Simulation summary

Crystal, Space group, Case, Functional, Mean outward shift of the defect site's first shell of neighbours [Å], Largest shift of a host atom [Å]
Ag5Pt, P4/mmm, "neutral Ag vacancy (site 3 of 3), 24 atoms/cell", r2SCAN, -0.039, 0.075